Computed values

| Compound | Space group | Case | Method | Remark | Result |
|---|---|---|---|---|---|
| Pd substituted at the Ta position in non-crystalline Ta₄₀W₃₅Si₂₅ | - | unweighted average over sites | r²SCAN | a learned potential made the glass | Q_B(Pd) -0.77 e; Bader atomic volume of Pd 16.8 Å^3; μ(Pd) 0 Bohr magnetons; nearest-neighbor distance of Pd 2.45 Å |
| dinickel silicide (Ni₂Si) | Pnma, no. 62 | added Pd atom, kick-out configuration on an Ni site | r²SCAN | - | net Bader charge of palladium -0.44 e; Pd magnetic moment 0 Bohr magnetons; V_rel 22.8 Å^3; minimum Pd-Si distance 2.41 Å; minimum Pd-Ni distance 2.64 Å |
| an extra Pd atom in amorphous Ir45Ta55 | - | relaxed from the largest voids, mean over sites | r²SCAN | a learned potential made the glass | Bader partial charge of palladium at rest, not at the saddle point -0.83 e; Bader volume of Pd at rest 16.8 Å^3; Pd magmom, relaxed site 0 Bohr magnetons; d_min(Pd–X) at rest, X = any neighbouring atom 2.56 Å |
| zirconium disilicide (ZrSi₂) | Cmcm, no. 63 | Pd dopant on a Zr site | r²SCAN | - | net Bader charge of palladium -0.82 e; Pd magnetic moment 0 Bohr magnetons; V_rel 0.5 Å^3; minimum Pd-Si distance 2.31 Å |
| tantalum (Ta) | Im-3m, no. 229 | diffusion of interstitial Pd | r²SCAN | - | net atomic charge of Pd from Bader analysis, lowest-energy state -1.48 e; m_Pd, lowest-energy state 0 Bohr magnetons; relaxation volume in the lowest-energy state 23.8 Å^3; minimum Pd-Ta distance in the ground state 2.33 Å |
| added Pd atom in a-Ni₅₀Zr₅₀ | - | relaxed from the largest voids, site-averaged | r²SCAN | a learned potential made the glass | Bader charge of Pd at the saddle point of the lowest-barrier hop -1.30 e; Bader volume of Pd at the transition state of the easiest hop 21.7 Å^3; magnetic moment of Pd at the saddle point of the lowest-barrier hop 0 Bohr magnetons; nearest-neighbor distance of Pd at the saddle point of the lowest-barrier hop 2.52 Å |
| pristine Pd(111) | - | surface Pd atom (bonded to 9 Pd, and to Zn of the adsorbate; level with the adsorbate-free surface's top heavy atom; one of 3 alike) beside the adsorbed product of the step ZnEt2 → ZnEt* + Et*, surface concentration Γ = 0.95 nm⁻² | r2SCAN on r2SCAN+rVV10 geometries | the product may have lower forms | Pd Bader charge (ground state) -0.12 e; Bader charge on Pd in the core-hole state, including the charge of the hole 0.09 e; spread of initial-state Pd 3d5/2 binding-energy shifts over like sites (maximum minus minimum) 0.06 eV |
| TiTaN2 | I41/amd | Pd migration by the interstitial mechanism, an ordered alloy | r²SCAN | - | Q_B(Pd, TS) from Bader charge analysis -0.09 e; local magnetic moment on Pd in the transition state 0 Bohr magnetons; transition-state relaxation volume 25.5 Å^3; shortest Pd-N interatomic distance at the saddle point 1.95 Å; shortest Pd-Ti interatomic distance at the saddle point 2.15 Å; shortest Pd-Ta interatomic distance at the saddle point 2.32 Å |
| TiSi | Pnma | Pd on Ti's site | r²SCAN | - | net Bader charge of palladium -0.52 e; Pd magnetic moment 0 Bohr magnetons; V_rel 0.8 Å^3; minimum Pd-Si distance 2.50 Å; minimum Pd-Ti distance 3.16 Å |
| WC | P-6m2 | Pd migration by the interstitial mechanism | r²SCAN | - | Q_B(Pd, TS) from Bader charge analysis -0.49 e; local magnetic moment on Pd in the transition state 0 Bohr magnetons; transition-state relaxation volume 19.9 Å^3; shortest Pd-C interatomic distance at the saddle point 2.07 Å; shortest Pd-W interatomic distance at the saddle point 2.33 Å |
| hafnium nitride (HfN) | Fm-3m, no. 225 | diffusion of interstitial Pd | r²SCAN | - | net atomic charge of Pd from Bader analysis, lowest-energy state -1.34 e; m_Pd, lowest-energy state 0 Bohr magnetons; relaxation volume in the lowest-energy state 26.3 Å^3; minimum Pd-N distance in the ground state 2.00 Å; minimum Pd-Hf distance in the ground state 2.41 Å |
| tantalum disilicide (TaSi₂) | P6₂22, no. 180 | Pd diffusion via vacancies, on the Si sublattice, in a pair with one Si vacancy | r²SCAN | - | net atomic charge of Pd from Bader analysis, lowest-energy state -0.73 e; m_Pd, lowest-energy state 0 Bohr magnetons; relaxation volume in the lowest-energy state 3.1 Å^3; minimum Pd-Si distance in the ground state 2.56 Å; minimum Pd-Ta distance in the ground state 2.67 Å |